Computed values

LAK on r2SCAN geometries run on amorphous 1:3:2 indium-gallium-zinc oxide, O atom (neighbours Ga at 1.84 Å (which has 4 O), Ga at 1.87 Å (3 O), Zn at 2.00 Å (4 O); 2.95 Å from the defect) at an O vacancy (charge +1; the missing O was bonded to 2 Ga and 2 Zn; nearest metals Zn at 1.4 Å, Ga at 1.8 Å, Zn at 2.3 Å, Ga at 2.3 Å and Ga at 3.4 Å) (remark: a learned potential made the glass; this form is never the stable one in HSE06) finished: integrated s spin density within the atom's PAW sphere = 0.005 electrons, n_p↑ − n_p↓ within the atomic PAW sphere = 0.055 electrons
LAK on r2SCAN geometries run on amorphous 1:1:2 indium-gallium-zinc oxide, O atom (neighbours Ga at 1.83 Å (which has 3 O), Ga at 1.84 Å (4 O), Zn at 2.05 Å (4 O); 3.64 Å from the defect) at an O vacancy (charge +1; the missing O was bonded to 1 In, 1 Ga and 2 Zn; nearest metals Zn at 2.2 Å, Ga at 2.3 Å, In at 2.5 Å, Zn at 2.7 Å and Zn at 2.9 Å) (remark: a learned potential made the glass; this form is never the stable one in HSE06) finished: integrated s spin density within the atom's PAW sphere = 0.007 electrons, n_p↑ − n_p↓ within the atomic PAW sphere = 0.083 electrons
r2SCAN run on amorphous 2:3:1 indium-gallium-zinc oxide, Ga atom (neighbours O at 1.83, 1.84 and 1.87 Å; nearest metal In at 2.95 Å; 1.89 Å from the defect) with the most spin in its sphere at an O vacancy holding one H (charge 0; as H on metal; the missing O was bonded to 1 In and 2 Ga; nearest metals Ga at 1.9 Å, In at 1.9 Å, Ga at 2.1 Å, Ga at 3.1 Å and Ga at 3.6 Å) (remark: a learned potential made the glass; this form is never the stable one in HSE06) finished: integrated s spin density within the atom's PAW sphere = 0.089 electrons, n_p↑ − n_p↓ within the atomic PAW sphere = 0.092 electrons, atomic d spin population ρ_d within the PAW radius = 0.007 electrons
r2SCAN run on amorphous oxide of In and Zn in the atomic ratio 1:3, Zn atom (neighbours O at 1.92, 1.94 and 1.98 Å; H at 1.68 Å; nearest metal Zn at 2.80 Å; 1.68 Å from the defect) at an O vacancy holding two H (charge +1; as two H on metals; the missing O was bonded to 1 In and 3 Zn; nearest metals Zn at 1.9 Å, Zn at 2.1 Å, Zn at 2.2 Å, In at 2.4 Å and Zn at 3.0 Å) (remark: a learned potential made the glass; the structure isn't a minimum in HSE06; this form is never the stable one in HSE06) finished: integrated s spin density within the atom's PAW sphere = 0.000 electrons, n_p↑ − n_p↓ within the atomic PAW sphere = 0.018 electrons, atomic d spin population ρ_d within the PAW radius = 0.044 electrons